First-principles data

* a-InGaZnO₄ obtained at a quenching rate of 3 K ps⁻¹, Ga atom (bonded to 4 O; 3.36 Å from the defect) at an O vacancy holding two H (charge +2; as one H on metal and a hydroxyl; the missing O was bonded to 1 In, 1 Ga and 1 Zn; nearest metals In at 2.0 Å, Ga at 2.0 Å, Zn at 2.5 Å, Zn at 2.9 Å and Ga at 2.9 Å): r2SCAN meta-GGA (remark: such values missed their lab check; a learned potential made the glass) NQCC C_Q for Ga-71 -10.8 MHz, η (EFG) 0.38
* Pbcn-phase HfO₂ supercell with 3.12 Y and 3.12 Sc substituents per 100 cation sites and 1.56 charge-compensating vacancies per 100 O sites, no applied stress, one SQS realization with cell contents Hf₃₀YScO₆₃: r2SCAN+rVV10 (remark: not checked against measurements) E − E_Pca2_1 83.9 meV per formula unit
* the reaction Rh(C2H4)2Cp(g) + 1/2 H2(g) → Rh(s) + CpH(g) + 2 C2H4(g): optB88-vdW//rev-vdW-DF2 (remark: this method missed its lab check, putting depositions too far uphill) reaction energy (electronic) 0.24 eV, ΔrG at 200 °C, pi = 1 bar for every gas -0.98 eV, ΔrG at 300 °C, pi = 1 bar for every gas -1.23 eV, ΔrG at 400 °C, pi = 1 bar for every gas -1.47 eV
* gas-phase oxidative addition Mo(CH2CHCH2)Cp(CO) + HI → MoH(CH2CHCH2)CpI(CO): ωB97X-D3(BJ) ΔSr(T = 298 K, P = 1 bar) -160.0 J/(mol K), change in zero-point energy on reaction 15.4 kJ/mol
* alpha-quartz SiO₂, Feᵢ, spin magnetic moments of 4 and 3 μB in charge states 0 and -1, respectively: HSE06 hybrid DFT (-/0) charge transition level above the VBM 6.61 eV, (-/0) charge transition level below the CBM 1.22 eV
* an adlayer of N(CH3)2 on Ni-terminated δ-Ni2Si(100) (axes b < a < c), 1.05 nm² cell: rev-vdW-DF2 eΦ at an adsorbate coverage of 1.0 per nm² 4.42 eV, Δq_Bader per adsorbate (mean, negative for electron gain) at 1.0 nm⁻² -0.62 e, eΦ at an adsorbate coverage of 1.9 per nm² 3.98 eV, Δq_Bader per adsorbate (mean, negative for electron gain) at 1.9 nm⁻² -0.64 e, eΦ at an adsorbate coverage of 2.9 per nm² 3.64 eV, Δq_Bader per adsorbate (mean, negative for electron gain) at 2.9 nm⁻² -0.64 e
* CH3CH(CH3)NC adsorbed on Ni(111): RPBE//rev-vdW-DF2 (remark: the same calculation in rev-vdW-DF2 missed its lab check) ΔEf (vs. CH₄(g), NH₃(g), H₂(g)) 4.55 eV
* AlH(CH₃)(ads) on CoAl(110) with Al/Co termination: r2SCAN+rVV10//rev-vdW-DF2 (remark: the same calculation in rev-vdW-DF2 missed its lab check; the slab's lower magnetic state isn't used) formation energy using bulk aluminum and the gas-phase CH₄ molecule as references -1.77 eV
* clean (110) surface of tungsten, surface W atom (bonded to 10 W, and to C and S of the adsorbate; 0.1 Å above the adsorbate-free surface's top heavy atom) beside reacted thiophene (split into C4H4 (on W) and S (on W)), at a coverage of 0.88/nm²: r2SCAN on r2SCAN+rVV10 geometries (remark: other products may be lower) ground-state q_Bader(W) 0.52 e, QTAIM charge of W in the presence of the core hole, including the hole's charge -0.07 e
* breithauptite (NiSb) in P63/mmc, r2SCAN structure: PBEsol + Boltzmann transport with a constant relaxation time (remark: the same calculation in r2SCAN missed its lab check on Hall coefficients for a constant mean free path; the mean Hall coefficient's sign depends on the scattering that is assumed) low-field Hall coefficient R0 for H ∥ a at T = 295 K 0.638 ×10⁻¹⁰ m³/C, ordinary weak-field Hall coefficient at 295 K with the field along the c axis (negative for electron-like carriers) -0.867 ×10⁻¹⁰ m³/C, ordinary Hall effect (OHE) coefficient averaged over orientations at 295 K (weak field, negative for electrons) 0.136 ×10⁻¹⁰ m³/C
* one H2 molecule on free-standing graphene with a 21.8° tilt boundary of pentagons and heptagons, in the van der Waals well: r2SCAN+rVV10 largest atomic shift in the 2D host lattice 0.02 Å, magnetic moment from the integrated net spin density 0.00 Bohr magnetons
* Si vacancy with added 4 H near the interface of SiO2 on Si(001) (model 3), at a depth of 3.4 Å in the Si from interface 1: HISS (remark: one site in one model; shallow levels aren't counted) charge state stable for all Fermi levels in the Si band gap 0.00 e